Computed values

HfGe2N4 [P-3m1, #164], (0001) surface, slab: large by the study of adsorption in HSE06+D4 (starting from r2SCAN's structures) (remark: at this coverage) → adsorption energy of H by HSE06+D4 0.55 eV
Na7EuBe8SiO4(AsO4)7 [I-4, #82] by DFT (r2SCAN) (remark: the magnetic order is undecided) → largest atomic moment 6.74 μB
Cu2Ti5O11 [P-1, #2] by r2SCAN+U → shear modulus 36 GPa, Young's modulus 97 GPa
triclinic CuWO4 by DFT (r2SCAN) → shear modulus 57 GPa, Young's modulus 148 GPa
CaPt3Ti4O12 [Im-3, #204], (321) surface by DFT (r2SCAN) (remark: may be polar) → surface energy 1.2 J/m2
HfMoTe4 [Pmn2_1, #31] by r2SCAN+D4 → net moment 0.0 μB/atom
Cu2C3S3 [P-1, #2] by DFT (r2SCAN) → shear modulus 25 GPa, Young's modulus 65 GPa
KPd5 [P6/mmm, #191] by DFT (r2SCAN) → net moment 0.0 μB/atom
W2PdN [P63/mmc] by a learned potential, on a structure that the potential relaxed and DFT didn't → volume by a learned potential, on a structure that it relaxed and DFT didn't 12.65 Å³ per atom, formation energy by a learned potential, on a structure that it relaxed and DFT didn't -0.057 eV per atom, energy above rivals by a learned potential, on a structure that it relaxed and DFT didn't 151 meV per atom
Ti4Pd20AgAu11In4 [P-1] by DFT (r2SCAN) → energy of formation -0.4 eV/atom
Ba3P2Te6 [R-3c] by DFT (r2SCAN) → energy of formation -1.0 eV/atom
CoBe [Pm-3m, #221], (110) surface, NM calculation by DFT (r2SCAN) → work function 5.1 eV
CeCmO4 [I41/amd] by DFT (r2SCAN) → shear modulus 68 GPa, Young's modulus 182 GPa
Sr2Y2Sc6In4O3 [I4/mmm] by DFT (r2SCAN) → net moment 0.0 μB/atom
LiLaSiO4 [Pnma, #62] by DFT (r2SCAN) → volume 12 Å³/atom
rocksalt NbC [Fm-3m, #225], (100) surface by RPBE (remark: on (100), O next to Nb, H to C and Nb) → barrier to splitting gaseous H2O in RPBE 0.47 eV, barrier to splitting adsorbed H2O in RPBE 0.71 eV, transition-state energy for splitting H2O in RPBE 0.47 eV
YSbSi2As8Te6 [P3, #143] by r2SCAN+rVV10 → energy of formation -0.3 eV/atom
La2CdSe4 [I-42d, #122], (100) surface by r2SCAN+rVV10 → surface energy 0.6 J/m2
Nb2Mo3Ni7P11S2 [P3m1, #156] by DFT (r2SCAN) → energy of formation -0.7 eV/atom
LaPtSi [I41md] by DFT (r2SCAN) → bulk modulus 115 GPa
LiGeTaO5 [P2_1/c, #14] by DFT (r2SCAN) → shear modulus 58 GPa, Young's modulus 148 GPa
Sc3Hf2Pt2Cu3Sn5 [C2, #5], neutral missing copper atom (V_{Cu}), μ_Cu at the Cu-rich limit by DFT (r2SCAN) → defect formation energy 1.4 eV
BaSrAlTaO6 [P4/nmm, #129] by DFT (r2SCAN) → volume 12 Å³/atom
MnAlSi [P4/nmm, #129] by DFT (r2SCAN) → volume 14 Å³/atom
LiSr2TcO6 [I4/m, #87] by hybrid DFT (HSE06) → calculated band gap 2.3 eV
BaAg23ZnNi7F48 [P-1] by r2SCAN+U → volume 14 Å³/atom
SrCaBe2O4 [Pc] by r2SCAN+rVV10 → volume 11 Å³/atom
Cu3Nb4O12 [Im-3, #204] by DFT (r2SCAN) → shear modulus 96 GPa, Young's modulus 251 GPa
YHf2WRe5 [Cmcm, #63], (100) surface by DFT (r2SCAN) → surface energy 2.7 J/m2
Pd2Nb5W2N6 [R3m, #160], (0001) surface by RPBE → adsorption energy of H by RPBE -0.27 eV
Ni6ZnSnN2 [P4/mmm, #123] by DFT (r2SCAN) → density 8.59 g/cm³, energy above competing phases 38 meV/atom, cohesive energy 4.33 eV/atom, states at Fermi level 0.34 per eV per atom
LiAgGa2O4 [P-3m1, #164], (01-14) surface by DFT (r2SCAN) → surface energy 1.1 J/m2